Calculated properties

trigonal In$_2$PAs (space group P3m1)
functional: AM05
remark: doubtful: the gap is so narrow that the bands may be crossed or inverted
theoretical smallest direct gap: 0.111 eV

tetragonal Sc$_2$InN$_3$ (space group P4/mmm), under uniaxial strain of +4.5% in the [001] direction
functional: DFT (PBE)
theoretical smallest direct gap: 0.362 eV

orthorhombic YF$_3$ (space group Pnma)
functional: r2SCAN meta-GGA
theoretical smallest direct gap: 8.463 eV

cubic LiCa$_2$ReO$_6$ (space group Fm$\bar{3}$m)
functional: HSE06@PBE
theoretical smallest direct gap: 3.400 eV

monoclinic ZrPtS$_4$ (space group P2/m)
functional: r2SCAN meta-GGA
theoretical smallest direct gap: 1.069 eV

monoclinic Cs$_2$O$_6$IBr (space group Cm), (001)-plane biaxial strain: -3%
functional: PBE0@PBE
theoretical smallest direct gap: 4.933 eV

trigonal W$_2$Mo$_2$S$_3$Se$_5$ (space group P3m1)
functional: GFN1-xTB (tight binding)
theoretical smallest direct gap: 0.923 eV

cubic SbF$_3$ (space group Fm$\bar{3}$m)
functional: GW (G0W0 from PBE)
theoretical smallest direct gap: 4.754 eV